formula; space group; functional; share of Pb s in the valence edge [%]
Pb(AsF6)F; P-1; r²SCAN+rVV10; 32
PbF3; R-3m; r²SCAN+rVV10; 30